DFT results

ScCoSi [Pnma, no. 62] by PBEsol → enthalpy of formation -0.91 eV per atom
(110) V₅Pd₂₅Te₈ surface [I4/m, no. 87] by PBEsol → surface formation energy 1.08 J/m2
RbYTeSe [R3m, no. 160] by r2SCAN → theoretical density 4.65 g cm⁻³, energy above the lowest-energy combination of other phases 15 meV/atom, cohesive energy (E_coh) 4.25 eV per atom
(211) CsCl-type MgPd surface by r2SCAN → surface formation energy 1.37 J/m2
VW₄Ge₂Si [I4/mcm, no. 140] by r2SCAN → magnetic moment 0.00 μB per atom
(331) Ru₂TaIn surface [Fm-3m, no. 225] by r2SCAN+rVV10 → E_vac − E_F 4.42 eV
Li₄Ca₃Si₂N₆ [C2/m, no. 12] by DD-r2SCANH → theoretical E_g 4.59 eV
Cu₂HgGeTe₂S₂ [Fmm2, no. 42] by the study of doping limits (r2SCAN, against HSE06's band edges) → CBM energy minus n-type Fermi-level pinning energy 0.07 eV, lowest Fermi level attainable by p-type doping, referenced to the VBM -0.11 eV
Ni₇In₄Sn₃ [P6/m, no. 175] by r2SCAN → theoretical density 8.57 g cm⁻³, energy above the lowest-energy combination of other phases 27 meV/atom, cohesive energy (E_coh) 3.92 eV per atom, N(E_F) 0.56 per eV per atom
Mg₂Ga₂Se₅ [P-3m1, no. 164] by r2SCAN+rVV10 → enthalpy of formation -1.04 eV per atom
AgCuSe [Cmcm] by r2SCAN → incompressibility 44 GPa
Ca₇BeZn₁₆Sb₁₆ [P3m1, no. 156] by HSEsol → theoretical E_g 0.00 eV
Ta₉C₂N₇ [R-3m, no. 166] by r2SCAN → shear modulus 248 GPa, elastic modulus (E) 602 GPa
In₂Se [P-3m1, no. 164] by r2SCAN+D4 → shear modulus 18 GPa, elastic modulus (E) 45 GPa
Na₂Ca₄(O₂)₅ [P2₁/c, no. 14] by r2SCAN → incompressibility 80 GPa
SrNdCoSi [P4/nmm, no. 129] by a learned potential, on slabs that it relaxed and DFT didn't → weighted surface energy ⟨γ⟩ from the Wulff construction (slabs optimised with an ML potential, not with DFT) 0.72 J/m2, relative area of the predominant {hkl} family on the equilibrium crystal shape (ECS), from MLIP-optimized slabs without DFT reoptimization 47 %, Wulff shape flatness (MLIP-relaxed slabs, no DFT relaxation) 2.03, Wulff shape elongation (MLIP-relaxed slabs, no DFT relaxation) 1, sphericity of the equilibrium crystal shape from slabs relaxed with a machine-learning potential rather than DFT 0.85
ordered Mg₀.₇₅Zn₀.₂₅O [I-43m, no. 217] by HSE06 → theoretical direct band gap 5.58 eV
(001) LiMg₇Sn₃VO₁₆ surface [P2, no. 3], on: anion by r2SCAN → anion-site hydrogen adsorption energy ΔE_ads -1.26 eV
Sc₃C₂ [P2/m, no. 10] by r2SCAN (remark: the magnetic order is undecided) → magnetic moment 0.00 μB per atom
Li₂MgBr₄ [Cmmm, no. 65] by r2SCAN+rVV10 → mean atomic volume 23.0 Å3/atom
(103) TiFeCo surface [Imma, no. 74] by r2SCAN → surface formation energy 2.52 J/m2
SmCo2RuB2 [Cmmm], (110) surface by r2SCAN → surface formation energy 2.35 J/m2
Be2BPN4 [C2221] by r2SCAN → high-frequency dielectric constant ε_∞ (r2SCAN) 4.31
CsSi [I4₁/acd, no. 142] by r2SCAN+rVV10 → shear modulus 10 GPa, elastic modulus (E) 25 GPa
LaSc18Hf5N24 [I4/mmm] by r2SCAN → mean atomic volume 11.7 Å3/atom
(110) MgNiSi₂O₆ surface [P2₁/c, no. 14] by r2SCAN+U → surface formation energy 1.12 J/m2
Sc₅Zr₃ [Amm2, no. 38] by r2SCAN → theoretical density 4.29 g cm⁻³, energy above the lowest-energy combination of other phases 26 meV/atom, cohesive energy (E_coh) 4.63 eV per atom, N(E_F) 1.32 per eV per atom
TiO₂ [P-3m1, no. 164] by r2SCAN → theoretical density 3.64 g cm⁻³, cohesive energy (E_coh) 6.61 eV per atom [experiment: TiO2 (phase not stated): cohesive energy 6.59 eV per atom (atomization enthalpy at 298 K, from measured heats, thermochemical cycle); TiO2 (rutile, P42/mnm): density 4.2 g/cm³ (specific gravity)]
Mg₂HfSn₃I₁₄ [P1, no. 1] by HSE06 → mean atomic volume 45.5 Å3/atom
Zr₅C₃S₂ [R-3m, no. 166] by r2SCAN → incompressibility 181 GPa
(001) SrRh surface [I4₁/amd, no. 141], slab: large by the study of adsorption in BEEF-vdW (on RPBE's structures) → σ_BEEF-vdW(ΔE_ads(H)) 0.07 eV, BEEF-vdW ensemble standard deviation of the CH₃ adsorption energy 0.12 eV, BEEF-vdW error estimate for the adsorption energy of H relative to that of CH₃ 0.08 eV
Y₂TiN₂Se₂ [I4₁/acd, no. 142] by r2SCAN → energy above the lowest-energy combination of other phases 43 meV/atom